Calculated properties

At the harmonic transition-state theory on optB88-vdW//rev-vdW-DF2 level, the elementary step Si3H8* + * → SiH3SiH2SiH2* + H* on CoSi2(111) with Si termination (remark: the same calculation in rev-vdW-DF2 missed its lab check on barriers; a pose with a barely broken bond is lower; the saddle is mainly another motion than the bond's breaking) shows a log10(k_rev/s⁻¹) at 300 °C, per site at unit coverages of 2.8.
At the PBEsol level, interstitial vanadium in 4H-silicon carbide (P63mc) (at the global minimum of its migration energy profile) (remark: the supercell may bias an open shell's anisotropy; not checked against measurements) shows an algebraically smallest eigenvalue of Pij, the elastic dipole tensor, in the +2 charge state with EF at the valence-band edge (positive if the crystal expands) of 1.7 eV, a middle eigenvalue of the elastic dipole tensor, charge state +2, EF at the valence band maximum (positive for lattice expansion) of 19.2 eV and a P_max(q = +2, EF = E_VBM), largest eigenvalue of the elastic dipole tensor (positive = expansion) of 19.2 eV.
According to r2SCAN on HSE06 geometries, the vacancy–P complex (V_Si–P_Si) in α-quartz silicon dioxide (charge 0, spin 1/2, about C1 symmetry, nucleus: O with 1 O at 1.33 Å and 1 Si at 1.69 Å, part of the defect, 1.33 Å from the atom with the most spin) has an eQV_zz/h at the ¹⁷O nucleus of -12.9 MHz and a N↑ − N↓ in the atom's Voronoi cell of 0.271 electrons.
At the r2SCAN+rVV10//rev-vdW-DF2 level, the reaction SiH4* → SiH3* + H* on Si-terminated ZrSi2(021) (axes c < a < b) (remark: the same calculation in rev-vdW-DF2 missed its lab check; DFT didn't follow the whole path) shows a barrier height from the adsorbed reactant to the transition state of 0.19 eV and a transition-state energy relative to the gas-phase reactant of -0.16 eV.
At the r2SCAN level, an O atom (bonded to 1 In, 2 Ga and 1 Zn; to 1 In, 1 Ga and 1 Zn without the defect; 2.64 Å from the defect) at interstitial H (charge -1; as H on metal; nearest metals Ga at 1.5 Å, Zn at 2.3 Å, Ga at 2.5 Å, Ga at 2.9 Å and Zn at 3.0 Å) in amorphous form of InGaZnO4 (remark: not checked against measurements; a learned potential made the glass; the structure isn't a minimum in HSE06; usually not the lowest form at this charge; without the cell's charged background, about 0.2 eV higher per unit of positive charge; with the core hole its sign may differ) shows an O 1s binding energy shift in the initial-state approximation, relative to the O mean in the pristine film of -0.10 eV and a defect-induced initial-state shift in the O 1s binding energy of the same atom of -0.10 eV.
At the r2SCAN ΔSCF on r2SCAN+rVV10 geometries level, a surface O atom (bonded to Hf, and to Mo of the adsorbate; 0.7 Å above the adsorbate-free surface's top heavy atom) beside the adsorbed product of the step O-MoF5* + H2O → O-MoF4(OH)* + HF (earlier: MoF6 binds at O-H and loses F as HF) on hydroxylated (-111) surface of monoclinic HfO2 with 2.3 terminal and 2.3 bridging OH groups per nm² (surface coverage 0.76 nm⁻²) (remark: its lab check passed, but had no case like this; the product may have lower forms) shows an initial-state component of the O 1s binding energy shift with respect to the substrate line of 2.05 eV.
According to LAK on r2SCAN geometries, an O atom (bonded to 1 In, 2 Ga and 1 Zn; to 1 In and 2 Ga without the defect; 2.87 Å from the defect) at interstitial H (charge +1; as a hydroxyl; nearest metals Ga at 2.3 Å, Ga at 2.5 Å, Zn at 2.7 Å, Ga at 3.3 Å and In at 3.3 Å) in amorphous phase of In-Ga-Zn-O with 2:1:2 cation stoichiometry (remark: such values missed their lab check; a learned potential made the glass; includes a lasting rearrangement of the glass) has a C_Q(¹⁷O) of 2.69 MHz.
At the rev-vdW-DF2 level, gaseous In(acac)(Me)2 (from the crystal with space group P-1, 2 formula units per primitive cell) shows a μ of 1.47 D, a ⟨In–O⟩ of 2.196 Å and a ⟨In–C⟩ of 2.155 Å.